compound	space group	method	bulk modulus [GPa]
lanthanum aluminum selenide La2Al2Se	R-3m	DFT (PBEsol)	69
ordered CsNa0.5Li0.5Se	P-4m2	PET-OMat-S+D3(BJ) (machine-learned potential)	21
Mg8Pd2Sn3 intermetallic	Cmmm	DFT (PBEsol)	53
PbCl3	Fm-3m	DFT (PBEsol)	28
hafnium niobium antimonide HfNb2Sb	Cmcm	DFT (PBEsol)	154
Hf5Bi4 intermetallic	I4/m	PET-OMat-S (machine-learned potential)	61
ordered Hf0.75Ti0.25P	P3m1	DFT (PBEsol)	153
YScRhPd	Imm2	r2SCAN meta-GGA	118
Br6Cu2Te	R-3	rVV10	20
YNi4GaAl2 intermetallic	R-3m	SevenNet-l3i5 (machine-learned potential)	127
ordered Ba0.75Sr0.25Se0.75Te0.25	Immm	HSE06 hybrid DFT	37
ordered K0.5Rb0.5Co2Se2	Cmmm	DFT (PBEsol)	48
Cu2InSn intermetallic	Pmc21	MACE-MPA-0 (machine-learned potential)	70
LaIrSbO6	P312	DFT (PBEsol)	144
Sr3Zn3Ga intermetallic	P-1	PET-MAD-S 1.6 (machine-learned potential)	31
cesium scandium manganese bromide CsScMnBr6	P312	MACE-MPA-0 (machine-learned potential)	15
Sc3PtGa2Al3 intermetallic	P-62m	MACE-MPA-0 (machine-learned potential)	94
Sc2Pb3Ge	Pm	r2SCAN meta-GGA	62
V2Pt9Ga intermetallic	P4/mmm	MACE-MPA-0 (machine-learned potential)	240
ordered Mg0.125Hg0.125Zn0.75S0.5Se0.5	Fmm2	PET-OMat-S (machine-learned potential)	58
B4PAs2Sb	Cm	PET-MAD-S 1.6 (machine-learned potential)	134
Hg2Zn3S4Se	I-4m2	Stillinger-Weber (force field)	78
CsAu2As	Cmcm	MACE-MPA-0+D3(BJ) (machine-learned potential)	21
cobalt vanadium sulfide CoV2S4	C2/m	r2SCAN meta-GGA	117
sodium nickel selenide Na2NiSe2	Cmc21	MACE-MPA-0 (machine-learned potential)	32
magnesium scandium boride MgSc2B6	P6/mmm	PET-MAD-S 1.6 (machine-learned potential)	151
Ti10PdPt intermetallic	C2/m	HSE06 hybrid DFT	143
ordered TiNb0.5Ta0.5Co2Si2	Pmm2	PET-OMat-S (machine-learned potential)	173
RhPt2Zn intermetallic	I4/mmm	PET-OMat-S (machine-learned potential)	200
EuSSe	Cm	PET-OMat-S (machine-learned potential)	33
GeO4V	I41md	MACE-MPA-0 (machine-learned potential)	200
ClFO9Pb2Ti4	Cm	SevenNet-0 (machine-learned potential)	93